Computed values

crystal  case  method  remark  energy relative to the wurtzite phase [meV per formula unit]
halite-type GaN with scandium replacing 8.33% of the host cations  fully relaxed, single Ga44Sc4N48 SQS  DFT (PBEsol)  the same calculation in r2SCAN+rVV10 missed its lab check  705.9
zinc blende GaN doped with 4.17% Sc on the cation sites  fully relaxed, single Ga46Sc2N48 SQS  DFT (PBEsol)  not checked against measurements  15.8
layered hexagonal (held flat) AlN with Zn on 8.33% of the cation sites and Ta on 4.17% of the cation sites  stress-free, one quasi-random Al42Zn4Ta2N48 cell  r2SCAN+rVV10  not checked against measurements  209.5
layered hexagonal (held flat) AlN with Ca on 18.8% of the cation sites and compensating vacancies on 6.25% of the N sites  stress-free, one quasi-random Al39Ca9N45 cell  DFT-LDA  not checked against measurements  142.4
zinc blende GaN doped with 41.7% Sc on the cation sites  fully relaxed, single Ga28Sc20N48 SQS  r2SCAN+rVV10  not checked against measurements  45.1
cation-deficient rocksalt AlN with 12.5% Hf and 4.17% compensating vacancies on the cation sublattice  fully relaxed, single Al40Hf6N48 SQS  r2SCAN meta-GGA  the same calculation in r2SCAN+rVV10 missed its lab check  247.2
layered hexagonal (held flat) GaN with Sc on 50% of the cation sites, with the dopants confined to every second basal plane  stress-free, Ga24Sc24N48 cell  r2SCAN meta-GGA  not checked against measurements  115.4
Nd-substituted AlN in the layered hexagonal phase, kept flat, with Nd at 8.33% cation-site occupancy  fully relaxed, single Al44Nd4N48 SQS  DFT (PBEsol)  not checked against measurements  214.8